the gas-phase insertion ReCl5 + SiH2 → Re(SiH2Cl)Cl4 by ωB97X-D3(BJ) (remark: the bond is only partly broken in the product) => Re Hirshfeld charge (product) 0.30 e, Si Hirshfeld charge (product) 0.29 e